With DFT-PBEsol, we obtain for Cl1 H1 Li2 [R-3m, No. 166] (+3% uniaxial deformation along [1-100]) (remark: without LO-TO splitting) a highest optical phonon frequency at Γ of 747 cm-1.

Calculations on Al2 In2 N3 P1 [Pmm2, No. 25] (+3% uniaxial deformation along [100]) with DFT (LDA) yield a distance from N to its farthest first-shell neighbor of 2.169 Å and an average lateral strain of -1.044 %.

With DFT-PBE, we obtain for Tl [P6_3/mmc, No. 194] (under 4.5 GPa pressure) a N(E) within ~0.2 eV of E_F of 0.411 states/eV per atom, an average v_F of 11.73 10⁵ m/s, an orientationally averaged unscreened plasma frequency of 8.223 eV, an unscreened plasma energy in the basal plane of 7.707 eV, an intraband plasma energy for polarisation parallel to the c axis of 9.169 eV and a (ρλ)_avg over directions of 9.958 10⁻¹⁶ Ω m².

Calculations on Rb2FBr [P4/mbm] (+0.5% uniaxial strain along [100]) with DFT (r2SCAN) (remark: doubtful) yield a directionally averaged hole effective mass (harmonic mean) of 1.088 m_e.

With DFT (LDA), we obtain for Cd1 S1 Se1 Zn1 [P3m1, No. 156] (remark: without LO-TO splitting) a highest optical phonon frequency at Γ of 346 cm-1.

Calculations on GeSi3O8 [P-4] (+0.8% biaxial strain in the (001) plane) with DFT-PBE yield a calculated E_g of 5.6 eV.

With WC, we obtain for Mn1 Rb2 Te2 [Ibam, No. 72] (under 8 GPa pressure) a net magnetization of 1.0 μ_B/atom.

Calculations on Zn3InScO6 [R3m] (on the lattice of Zn3InAlO6) with DFT-PBEsol yield a directionally averaged hole effective mass (harmonic mean) of 1.232 m_e.